{"compound": "cubic TaC", "system": "monocrystalline with (001) top facet, current flow in the plane of that facet and normal to [110], zero surface specularity", "method": "r2SCAN + a Boltzmann size-effect model", "remark": "not checked against measurements; its bulk resistivity comes from a calculation that missed its lab check; the phonons aren't converged", "resistivity of a 5 nm wide square wire at 295 K [μΩ·cm]": 34.6, "resistivity of a 10 nm wide square wire at 295 K [μΩ·cm]": 27.3, "resistivity of a 20 nm wide square wire at 295 K [μΩ·cm]": 23.9}
{"compound": "H3PO4-promoted Si–N bond cleavage by H2O in aqueous solution at a Si(OH)-NH corner of the silicon nitride model cage Si4(NH)6 (H on the other corners)", "system": "extra explicit waters: 3, etchant: 1 M, mechanism: associative", "method": "ωB97M-V/C-PCM//B3LYP-D4", "remark": "this method missed its lab check", "Gibbs energy change ΔG for forming the prereaction complex from the separated reactants at 25 °C [kJ mol⁻¹]": -4.5, "G(TS1) − G(separated reactants) for Si–O formation at 25 °C [kJ mol⁻¹]": 25.7, "relative Gibbs energy of intermediate 1 (adduct, 25 °C, separated reactants = 0) [kJ mol⁻¹]": -26.1, "Gibbs free energy of the second transition state (H transfer) relative to the separated reactants at 25 °C [kJ mol⁻¹]": -1.8, "Gibbs free energy of the second intermediate (adduct) relative to the separated reactants at 25 °C [kJ mol⁻¹]": -34.9, "free energy of the Si–O bond-forming transition state TS3 relative to the isolated reactants at 25 °C [kJ mol⁻¹]": 17.7}
{"compound": "aqueous species TiOF2(OH)2²⁻", "system": "dist. sq. pyramidal, mult. = 1", "method": "B3LYP-D4/C-PCM with no outer waters", "highest harmonic vibrational frequency [cm^-1]": 3814}
{"compound": "a single Ru adatom on Co(0001) with Pt in a quarter of its top layer", "method": "RPBE", "remark": "the same calculation in r2SCAN+rVV10 missed its lab check on metal adatoms; the added element's arrangement is assumed", "energy change on adsorbing an isolated atom on the surface (negative if bound) [eV]": -4.143}
{"compound": "[Cu(H2PO2)(H2O)5]⁺(aq)", "system": "octahedral, doublet, ligand bound by 1 O; ligand, in any protonation state: hypophosphite", "method": "B3LYP-D4/C-PCM with no outer waters", "highest harmonic vibrational frequency [cm^-1]": 3843}
{"compound": "aqueous cleavage of the Si-Si bond of SiH2(OH)-SiH2CH3 (a cluster model of carbon-doped silicon) by F⁻", "system": "extra explicit waters: 3, etchant: 1 M, mechanism: associative", "method": "DLPNO-CCSD(T)/CBS//B3LYP-D4 plus ωB97M-V/SMD solvation", "remark": "this method missed its lab check; no saddle was found, so a constrained structure stands in for it", "G(TS1) − G(separated reactants) for Si–F formation at 25 °C [kJ mol⁻¹]": 51.9}
{"compound": "(2×1)-reconstructed Si(100) surface with one Si–OH and one Si–H per dimer, all Si–OH on the same side of the row", "system": "O atom (bonded to 2 Si of the surface) of reacted N2O (split into N2 (with no bond to the surface) and O (on Si)), coverage 0.85 × 10¹⁴ cm⁻²", "method": "HSE06 ΔSCF on r2SCAN+rVV10 geometries", "remark": "not checked against measurements; other products may be lower", "O 1s CLS vs. N-bonded O in gas-phase N2O [eV]": -5.98}
{"compound": "low-cristobalite SiO2 (101) facet terminated by single silanols at 4.9/nm²", "system": "C atom (in C8H13HfO; bonded to 3 C and Hf) of the adsorbed product of the step O-H* + Hf(MeCp)2Me(OMe) → O-Hf(MeCp)Me(OMe)* + MeCpH, coverage 0.61 × 10¹⁴ cm⁻²", "method": "PBEsol ΔSCF on r2SCAN+rVV10 geometries", "remark": "its lab check passed, but had no case like this; the product may have lower forms", "C 1s binding energy (referenced to the vacuum level of the adsorbate-free surface, calibrated to one measured line) [eV]": 290.43}